Simulation summary

SnSiS3 (P21/c); PBE; formation energy from the elements -0.55 eV per atom
NaTi2N3 (Cmc2_1); r2SCAN; formation energy from the elements -1.42 eV per atom
NaBaAs (P6_3mc); r²SCAN+rVV10; formation energy from the elements -1.03 eV per atom
antimony sulphoiodide (SbSI) (Pnma); r2SCAN; formation energy from the elements -0.37 eV per atom [experiment: SbSI (phase not stated): formation enthalpy = -25.4 kcal/mol (vapour pressure measurement)]
NiCuAl3 (P3m1); r2SCAN; formation energy from the elements -0.46 eV per atom
SmPd5As (P4/mmm); PBE; formation energy from the elements -0.66 eV per atom
LiMnScSe3 (P6_322); r²SCAN+rVV10; formation energy from the elements -1.49 eV per atom
NaPtBi (P213); r2SCAN; formation energy from the elements -0.27 eV per atom
NiMn2Se4 (C2/m); r²SCAN+rVV10; formation energy from the elements -0.66 eV per atom
Li2Fe3Te2O12 (P1); r²SCAN+U; formation energy from the elements -1.52 eV per atom
Al3PSe3 (Cm); r2SCAN; formation energy from the elements -0.91 eV per atom
CoVO3 (R-3); r²SCAN+rVV10; formation energy from the elements -2.10 eV per atom
ZnNiMn2O6 (R3); PBE; formation energy from the elements -1.45 eV per atom
rutile-type calcium dichloride; PBE; formation energy from the elements -2.45 eV per atom [experiment: CaCl2 (hydrophilite, Pnnm): formation enthalpy = -795.8 kJ/mol (298.15 K)]
RbV(AsO4)2 (C2/m); r2SCAN; formation energy from the elements -1.74 eV per atom
VSbO3 (R-3); r²SCAN+rVV10; formation energy from the elements -2.07 eV per atom
PaB4 (P4/mbm); PBE; formation energy from the elements -0.63 eV per atom
Na2PdBr6 (C2/m); r²SCAN+rVV10; formation energy from the elements -0.88 eV per atom
Pb2ScOsO6 (C2/m); r²SCAN+rVV10; formation energy from the elements -1.94 eV per atom
LiCo2Ga4 (I4/mmm); PBE; formation energy from the elements -0.23 eV per atom
BeGeN2 (Pna2_1); HSE06; formation energy from the elements -0.69 eV per atom
Dy3MgBi4 (R3m); r2SCAN; formation energy from the elements -0.86 eV per atom
CoFeO3 (R-3); r²SCAN+rVV10; formation energy from the elements -1.51 eV per atom
KCuBr3 (P2_1/c); r²SCAN+rVV10; formation energy from the elements -1.05 eV per atom
Sc2ZrSe4S (C2/m); r²SCAN+rVV10; formation energy from the elements -1.83 eV per atom
zinc-blende copper monoiodide; r²SCAN+D4; formation energy from the elements -0.17 eV per atom [experiment: formation enthalpy = -67.78 kJ/mol (298 K)]
Li4MnO3 (Imm2); r2SCAN; formation energy from the elements -1.94 eV per atom
Tl3SbBr6 (P2_1/c); PBE; formation energy from the elements -0.80 eV per atom
RbCN (Imm2); r²SCAN+rVV10; formation energy from the elements -0.37 eV per atom [experiment: RbCN (Fm-3m): formation enthalpy = -117 kJ/mol, or -0.404 eV/atom (298.15 K)]
KNaPtAs2 (P-1); r2SCAN; formation energy from the elements -0.59 eV per atom
cobalt dihydroxide (Co(OH)2) (C2/m); r²SCAN+U+rVV10; formation energy from the elements -1.15 eV per atom [experiment: Co(OH)2 (P-3m1): formation enthalpy = -539.7 kJ/mol, or -1.119 eV/atom (298 K)]
KMn2F7 (P-1); PBE; formation energy from the elements -2.56 eV per atom